* orthorhombic PbSnMgTe3 [Imm2]: MACE-MPA-0 (machine-learned potential) mean atomic volume 31.8 Å3/atom
* Pt3Pd4Cu [I4/mmm], at 15 GPa: rVV10 D(E) averaged from about 0.2 eV below to about 0.2 eV above EF 1.373 states/eV per atom
* FeNi5Al [P4/mmm]: PET-OMat-S (machine-learned potential) (remark: not the ground state) Debye temperature from elastic wave velocities 421.7 K
* orthorhombic Zr4C2NO [Imma]: BEEF-vdW (remark: doubtful: it includes the strain energy of another functional's geometry) formation energy -1.60 eV atom⁻¹
* orthorhombic Ga2NP [Pmn2_1]: SOGGA11 formation energy -0.14 eV atom⁻¹
* orthorhombic Zr3Nb3Ir2 [Pmm2], shear strain of +1.12% between the [100] and [001] directions: DFT-HSE06 calculated bandgap 0.00 eV
* monoclinic Cs2CaZn2S4 [C2/m]: DFT-PBEsol mean atomic volume 25.6 Å3/atom
* rhombohedral LaInH6 [R-3m]: vdW-DF3-opt1 (remark: without LO-TO splitting) maximum zone-center phonon frequency (no LO-TO splitting) 1424 cm^-1
* cubic CoNi5Te8 [F-43m]: DFT-PBEsol mean atomic volume 20.8 Å3/atom
* orthorhombic FeCo3 [Pmmn], 7.5 GPa: DFT-PBEsol first-shell Co bond distance (max.) 2.455 Å, volumetric change -3.312 %
* CdHg2S2Se [R3m]: vdW-DF-cx C44 8.50 GPa, VRH Poisson's ratio 0.411, longitudinal sound velocity vl (polycrystalline) 3.235 km/s, polycrystalline transverse sound velocity 1.255 km/s, Debye temperature from elastic wave velocities 141.3 K
* monoclinic C6Cl4O2 [P2_1/c]: HSE06+D3 calculated min. direct gap 2.630 eV
* trigonal BiGaSeO6 [P312], fixed BiGaTeO6 cell: DFT-PBEsol C33 155.0 GPa, C44 57.69 GPa, VRH Poisson's ratio 0.277, longitudinal sound velocity vl (polycrystalline) 5.345 km/s, polycrystalline transverse sound velocity 2.968 km/s, Debye temperature from elastic wave velocities 419.9 K
* monoclinic In3Y4Fe2 [P2/m]: r2SCAN+SOC D(E) averaged from about 0.2 eV below to about 0.2 eV above EF 0.610 states/eV per atom, maximum local spin moment 2.379 μ_B, magnitude of the largest atomic orbital magnetic moment 0.049 μ_B
* orthorhombic HfZrN2 [Pmmn]: PET-OMat-S (machine-learned potential) formation energy -1.82 eV atom⁻¹
* ZnTe [P6422], -1.2% biaxial strain in the (11-20) plane: WC calculated min. direct gap 0.583 eV [experimental value: unstrained ZnTe (cubic, F-43m): band gap 2.26 eV (300 K)]